At the HSE06 level, an O atom (bonded to 2 Si at 1.63 Å with an angle of 135°; 2.9 Å into the amorphous SiO2 from the Si/SiO2 interface at the channel's upper face) in a stack of HfO2/SiO2 on Si(001) (remark: one small model of the interface) shows an intrinsic-atomic-orbital (IAO) charge of O (ground state) of -0.92 e.
At the HSE06 level, an O atom (bonded to 2 Si at 1.62 Å with an angle of 148°; 5.5 Å into the amorphous SiO2 from the interface) in a stack of SiO2 on Si(001) under 1.5% biaxial tension (remark: one small model of the interface) shows an intrinsic-atomic-orbital (IAO) charge of O (ground state) of -0.92 e.